DFT results

| formula | symmetry | system | method | remark | result | measured |
|---|---|---|---|---|---|---|
| Al<sub>4</sub>ZnAs<sub>4</sub>Se | No. 160 | - | PBEsol | - | cell volume per atom 22.8 Å³ per atom | - |
| zirconium(IV) selenide (ZrSe<sub>2</sub>) | No. 11 | - | PET-OMAD-S (machine-learned potential) | - | cell volume per atom 22.3 Å³ per atom | - |
| MgPb<sub>2</sub>Se<sub>2</sub>Te | No. 71 | - | PBEsol | - | lowest q = 0 optical phonon frequency ν<sub>opt</sub> (minus sign if imaginary) 36.36 cm⁻¹ | - |
| alpha-MgCl2 | R-3m | +1.8% shear strain between [1-100] and [11-20] | r2SCAN+D4 | - | energy relative to the unstrained structure 0.654 meV atom⁻¹; shearing stress (τ) 0.520 GPa | - |
| MgScB4 | Pmmm | 1 + 1 superlattice | r²SCAN | - | λ 0.311; electron mean free path at room temperature 17.30 nm | - |
| SnB<sub>2</sub>TiS<sub>6</sub> | No. 148 | (0001) in-plane biaxial strain of +1% | TM | - | cell volume per atom 19.9 Å³ per atom | - |
| Zn<sub>3</sub>MgSe<sub>4</sub> | No. 156 | - | PET-OMat-S (machine-learned potential) | - | lowest q = 0 optical phonon frequency ν<sub>opt</sub> (minus sign if imaginary) 40.52 cm⁻¹; directionally averaged lattice thermal conductivity κ<sub>L</sub> at room temperature 10.34 W/(m·K); κ<sub>L</sub> (⊥ c, 300 K) 11.29 W/(m·K); lattice thermal conductivity parallel to c (300 K) 8.440 W/(m·K); average lattice thermal conductivity of the isotopically pure crystal at room temperature 10.82 W/(m·K) | - |
| CoKO<sub>2</sub> | No. 129 | (001) in-plane biaxial strain of +2% | LDA+U | not the ground state | magnetic moment per atom 1.00 μ_B/atom | - |
| Al<sub>3</sub>Zn<sub>2</sub>Mg | No. 65 | - | PBEsol | without LO-TO splitting | maximum zone-center phonon frequency (no LO-TO splitting) 309 cm⁻¹ | - |
| HfTiO4 | I41md | +3.6% uniaxial strain along [001], other dimensions held | HSE06+BSE | - | E<sub>b</sub>^exc of the direct-exciton ground state 0.561 eV; lowest bright exciton energy 3.412 eV; refractive index n at 589 nm with electron-hole interaction 2.416 | HfTiO4 (orthorhombic, Pbcn): refractive index = 2.2 (film, at 550 nm, annealed, XPS Hf:Ti 0.38:0.62) |
| TaHf<sub>3</sub>O | No. 221 | - | r²SCAN | - | electronic DOS in a window of about ±0.2 eV centered on the Fermi energy 0.434 states/eV per atom | - |
| PbAuAs | No. 156 | - | HSE12s | - | calculated band gap 0.00 eV | - |
| BaSrAg2Se3 | Cm | - | r2SCAN+D3(BJ)-ATM | - | direction-averaged hole mass m<sub>h</sub> (harmonic mean) 0.476 m0 | - |
| ilmenite-type zinc metatitanate | - | +2.25% strain along [0001], no Poisson relaxation | r²SCAN | without LO-TO splitting | maximum zone-center phonon frequency (no LO-TO splitting) 693 cm⁻¹ | - |
| Zn<sub>3</sub>Hg<sub>2</sub>S<sub>2</sub>Te<sub>3</sub> | No. 44 | ε_[100] = -1%, uniaxial | HSE06 | - | cell volume per atom 27.4 Å³ per atom | - |
| Y<sub>3</sub>Ca | No. 187 | - | PBEsol | - | cell volume per atom 33.0 Å³ per atom | - |